First-principles data

Calculations on the (110) surface of K2LiInAs2 in Cmce (14.8 Å film) with optPBE-vdW yield a CBM depth below vacuum of 3.11 eV.
Calculations on the (001) surface of CoVO4 in C2/m (17.8 Å film) with PBEsol+U yield a CBM depth below vacuum of 5.26 eV.